Simulation summary

Mo_Ni substitution at the Σ3 (111)[1-10] STGB in CsCl-type NiAl (1.76 solutes per nm² of boundary) was studied in RPBE (remark: not checked against measurements), where its ΔE_seg, most stable site, referenced to the like site in bulk NiAl (negative for binding) equals -0.24 eV.